formula	space group	method	formation energy [eV atom⁻¹]
ordered Hg0.25Mg0.75Te0.25Se0.75	Amm2	r²SCAN	-1.08